Calculated properties

otherwise H-saturated Si(110) surface, band of the Si-H stretch of SiH bonded to three Si (one mode per cell) at the reacting site after the step Si2H5* → SiH* + SiH4(g) (at two bonded surface atoms (Si-Si2H5 and Si-H)), 1.3 nm² cell | DFT (PBEsol) (remark: not checked against measurements; the product may have lower forms) | IR intensity per cell with the field normal to the surface: 3.5 km/mol
amorphous SiO2 slab bearing 4.1 OH per square nanometer of surface, band of the skeletal bend at N bonded to two C and Hf (mixed with the skeletal bend at Hf bonded to two N and two O; 2 modes per cell) at the reacting site after the step O-H* + O-Hf(NEtMe)3* → (O)2Hf(NEtMe)2* + HNEtMe (earlier: Hf(NEtMe)4 binds at O-H and loses NEtMe as HNEtMe), 1.5 nm² cell | DFT (PBEsol) (remark: not checked against measurements; one small patch, and a learned potential made the glass; the product may have lower forms) | IR intensity per cell with the field normal to the surface: 4.8 km/mol